Simulation summary

OH-terminated α-cristobalite SiO2(101) with 4.9 single Si-OH groups per nm², band of the O-H stretch of OH bonded to Mo (one mode per cell) at the reacting site after the step O-MoCl3(OH)* + H2O → O-MoCl2(OH)2* + HCl (earlier: MoCl5 binds at O-H and loses Cl as HCl, then H2O replaces the grafted group's Cl with OH, releasing HCl), 1.6 nm² surface cell | rev-vdW-DF2 (remark: the product may have lower forms) | average length of the stretching bonds: 0.980 Å